{"compound": "orthorhombic CuInTiS4", "space_group": "Imma", "method": "r2SCAN", "band center ε_3d − EF of occupied Ti states [eV]": -3.18, "occupation n_3p per S atom": 4.7, "band center ε_3p − EF of occupied S states [eV]": -3.33}